DFT results

| crystal | system | functional | density of states N(E) averaged over approximately EF ± 0.2 eV [states/eV per atom] |
|---|---|---|---|
| ullmannite nickel antimony sulfide (001) | 11.7 Å thick | LDA | 0.470 |